We ran GFN1-xTB (tight binding) on TiO₂(B) (+1.5% uniaxial strain along [010]) (remark: doubtful) and found that its electron effective mass is 2.53 m₀. In the lab, unstrained TiO2 (anatase, I41/amd) shows an electron mass of 1 m_e (approximate).

When MgCdSSe [R3m] is calculated with PBEsol, the electron effective mass is 0.16 m₀.